r2SCAN meta-GGA gives a (111) slab of cubic Co3Bi3O11 [Pn-3] an electron work function of 5.50 eV. r2SCAN, harmonic predicts that orthorhombic SnMgO2F2 [Pmma] (element: Sn) has a min. optical phonon freq. at Γ (DFT-r2SCAN, neg. if imag.) of 30 cm-1, a r2SCAN frequency of the highest-lying Γ phonon before the LO-TO correction of 787 cm-1, a r2SCAN frequency of the softest cell-doubling mode (imaginary shown as negative) of 12 cm-1, a r²SCAN minimum phonon frequency (negative if imaginary, otherwise set to 0) of 0 cm-1, a maximum phonon frequency (r2SCAN) of 792 cm-1 and an average phonon frequency (r2SCAN) of 350 cm-1. HSE06 hybrid DFT predicts that monoclinic ZnSi2PN5 [P21] has a calculated minimum direct band gap of 4.98 eV. r2SCAN+rVV10 gives cubic CuRbTeS3 [P213] a compression modulus of 15 GPa.